- a Ga vacancy near the interface of amorphous Al2O3 on amorphous InGa3Zn2O8, 2.2 Å into the amorphous InGa3Zn2O8 from interface 1: hybrid DFT (HSE06) (remark: one site in one model; the defect moves or rebonds away from this site; includes a wider rearrangement of the stack; this method missed its lab check) trap energy ET − EV for the -1/-3 transition, with respect to the a-InGa3Zn2O8 valence band 1.79 eV